First-principles data

r2SCAN predicts that the (010) surface of marcasite FeTe2 in Pnnm (15.6 Å film) (remark: doubtful) has a density of states within about 0.2 eV of the Fermi level of 0.358 states/eV per atom.
PBE gives AuInSb2 in P3m1 a density of states within about 0.2 eV of the Fermi level of 0.527 states/eV per atom and a mean Fermi velocity of 6.537 10⁵ m/s.
r2SCAN+rVV10 predicts that a (10-10)-oriented C14 Cr2Hf surface (13.0 Å film) has a density of states within about 0.2 eV of the Fermi level of 0.895 states/eV per atom.
LDA predicts that Al4Ni3 in C2/m has a density of states within about 0.2 eV of the Fermi level of 0.256 states/eV per atom.
PBE predicts that GePd2Si in P2_1/m has a density of states within about 0.2 eV of the Fermi level of 0.250 states/eV per atom.
PBE gives C3NbTaTi in I4mm a density of states within about 0.2 eV of the Fermi level of 0.336 states/eV per atom.
r2SCAN+rVV10 predicts that the (100) surface of Ni2Cu3 in C2/m (3.6 Å film) has a density of states within about 0.2 eV of the Fermi level of 0.735 states/eV per atom, a spin polarisation near the Fermi level of -50.32 % and a largest spin moment on one atom of 0.687 μB.
PBEsol predicts that a (11-20)-oriented NTiW surface in P3m1 (6.0 Å film) has a density of states within about 0.2 eV of the Fermi level of 0.691 states/eV per atom.
PBEsol predicts that Ge3SiSn2 in Imm2 (remark: doubtful) has a density of states within about 0.2 eV of the Fermi level of 0.056 states/eV per atom.
PBE+rVV10L predicts that β-B2Mo in R-3m has a density of states within about 0.2 eV of the Fermi level of 0.318 states/eV per atom.
PBEsol gives a (010) film of Ta2O5 (about 13 Å thick, with Se for the outermost O) (remark: doubtful: the cell's symmetry or starting geometry may have kept it from a lower structure) a density of states within about 0.2 eV of the Fermi level of 0.375 states/eV per atom.
PBE predicts that a (010)-oriented IrO4Ti surface in Cmmm (13.0 Å film) has a density of states within about 0.2 eV of the Fermi level of 0.504 states/eV per atom.
PBEsol predicts that AlMg in Fd-3m (remark: doubtful) has a density of states within about 0.2 eV of the Fermi level of 0.503 states/eV per atom.
LDA predicts that N2TaV in Imm2 (remark: doubtful) has a density of states within about 0.2 eV of the Fermi level of 0.104 states/eV per atom.
PBEsol gives a (0001)-oriented Al3Lu surface in P6_3/mmc (6.9 Å film) (remark: doubtful) a density of states within about 0.2 eV of the Fermi level of 0.556 states/eV per atom.
PBE+D3 gives Cd2SSe in P4/mmm (remark: doubtful) a density of states within about 0.2 eV of the Fermi level of 0.089 states/eV per atom.
PBE gives a (010)-oriented N3NbTiZr surface in Imm2 (4.4 Å film) a density of states within about 0.2 eV of the Fermi level of 0.510 states/eV per atom.
PBEsol gives a (100)-oriented BiIn surface in P4/nmm (14.7 Å film) (remark: doubtful) a density of states within about 0.2 eV of the Fermi level of 0.475 states/eV per atom.
r2SCAN gives a (100)-oriented Ge2NiTi surface in Pmn2_1 (7.7 Å film) a density of states within about 0.2 eV of the Fermi level of 0.562 states/eV per atom.
PBE+D4 predicts that a (001)-oriented Mg2Si2Zn surface in P2/c (13.3 Å film) has a density of states within about 0.2 eV of the Fermi level of 0.194 states/eV per atom.
PBEsol predicts that a (010)-oriented CNNbTi surface in C2/m (7.7 Å film) has a density of states within about 0.2 eV of the Fermi level of 0.471 states/eV per atom.
r2SCAN predicts that the (110) surface of KHg2 in Imma (6.5 Å film) (remark: doubtful) has a density of states within about 0.2 eV of the Fermi level of 0.545 states/eV per atom.
WC gives B1 AsY a density of states within about 0.2 eV of the Fermi level of 0.114 states/eV per atom.
optB88-vdW predicts that CTaTi in P3m1 has a density of states within about 0.2 eV of the Fermi level of 0.958 states/eV per atom and a mean Fermi velocity of 2.679 10⁵ m/s.
PBEsol gives RbSmTe2 in R-3m a density of states within about 0.2 eV of the Fermi level of 2.247 states/eV per atom, a mean Fermi velocity of 0.652 10⁵ m/s, a spin polarisation near the Fermi level of 96.73 % and a largest spin moment on one atom of 5.284 μB.
WC gives a (10-10)-oriented 2H-Ag surface (7.4 Å film) a density of states within about 0.2 eV of the Fermi level of 0.295 states/eV per atom.
PBEsol gives the (100) surface of Co2HfSi2 in I4/mmm (7.4 Å film) a density of states within about 0.2 eV of the Fermi level of 0.966 states/eV per atom.
PBE predicts that a (010)-oriented CoCuNi surface in Imm2 (3.6 Å film) (remark: doubtful) has a density of states within about 0.2 eV of the Fermi level of 1.292 states/eV per atom.
PBEsol predicts that a (110)-oriented rock-salt NZr surface in Fm-3m (9.6 Å film) has a density of states within about 0.2 eV of the Fermi level of 0.348 states/eV per atom.
r2SCAN gives a (111)-oriented L12-ordered Fe3Pt surface (4.3 Å film) a density of states within about 0.2 eV of the Fermi level of 0.874 states/eV per atom, a spin polarisation near the Fermi level of -70.31 % and a largest spin moment on one atom of 3.193 μB.
PBE gives a (100)-oriented NiSi2Zr surface in Pmn2_1 (3.8 Å film) (remark: doubtful) a density of states within about 0.2 eV of the Fermi level of 0.417 states/eV per atom.
LDA gives h-GaTe (remark: doubtful) a density of states within about 0.2 eV of the Fermi level of 0.017 states/eV per atom.